First-principles data

(100) cubic Ti3Cr3O surface (Fd-3m, #227), no spin by DFT-PBEsol => surface formation energy 3.0 J/m2
monoclinic Co2O3 (C2/m, #12) by r²SCAN+U+rVV10 => calculated density 5.29 g/cm3, E_hull (compound itself excluded from the hull) 292 meV/atom [observed: Co2O3 (phase not stated): density 5.18 g/cm³ (288 to 298 K)]